First-principles data

Calculations on HgZn2S2Se in P3m1 with r²SCAN yield an E_f of -0.67 eV per atom.
With HSE, we obtain for ReGe5N6O3 in P1, No. 1 (small pair separation) a lattice parameter a of 7.512 angstrom, a b lattice parameter of 7.583 angstrom, a lattice parameter c of 7.912 angstrom and a minimum distance between the two rhenium atoms of 2.566 angstrom.
Calculations on the (100) surface of Mg2LaSnGe in I4mm (6.6 Å film) with HSE yield a work function of 3.77 eV.
Calculations on a (10-10)-oriented surface of KFeMo2O8 in P-3m1, No. 164 (thickness t = 14.8 Å) with vdW-DF2 yield a net spin moment of 0.19 μB per atom.
With r²SCAN, we obtain for a V(Cu)⁰ center in Ti3Cu2O in P4132, No. 213 (simulation box of 24 atoms) a density of states N(E) averaged over approximately E_F ± 0.4 eV of 0.918 states/eV per atom.
With HSE, we obtain for a (10-10) surface slab of Pd6Sn2Si (about 12 Å thick, orientation given in the ordered crystal's axes, with silver in place of the outermost palladium) a density of states N(E) averaged over approximately E_F ± 0.2 eV of 0.232 states/eV per atom.
Calculations on the (100) surface of Al2MoO6 in P42/mnm (9.0 Å film) with MACE-MPA-0+D3(BJ) (machine-learned potential) yield a surface energy of 1.21 J/m2.
Calculations on Al substituting for Ga in FeNiGa2 in P4/mmm (1 in 16) with GGA-PBEsol yield a density of states N(E) averaged over approximately E_F ± 0.4 eV of 0.558 states/eV per atom.